DFT results

Compound, Method, Remark, Result
"loss of one H atom from adsorbed Co(C₂H₅)Cl to the Co(0001) surface, leaving Co(C₂H₄)Cl* and H*", harmonic transition-state theory on RPBE//rev-vdW-DF2, -, "log10(k1/s⁻¹), forward step, T = 200 °C 4.9; log10(k1/s⁻¹), forward step, T = 300 °C 6.2; log10(k1/s⁻¹), forward step, T = 400 °C 7.1; log10 of the reverse reaction rate per site in s⁻¹ at unit coverages and 300 °C 5.4"
dissociation of rearranged MoH₆⁺ into MoH₅ and H⁺ in the gas phase, ωB97M-V//ωB97X-D3(BJ), not checked against measurements, ΔE of dissociation at 0 K 8.61 eV